Q: What does DFT-r2SCAN give for a freestanding sheet of O3Br?
A: The conduction band minimum below the vacuum level is 7.24 eV.

Q: What does PET-MAD-S 1.6 (machine-learned potential) give for sodium yttrium tetrafluoride (R-3m, no. 166) (using the NaInF4 cell parameters)?
A: The C44 is 35.01 GPa, the Poisson's ratio (Hill) is 0.292, the longitudinal sound velocity vl (polycrystalline) is 5.448 km s⁻¹, the transverse elastic wave velocity in the polycrystal is 2.951 km s⁻¹ and the ΘD (elastic) is 420.4 K.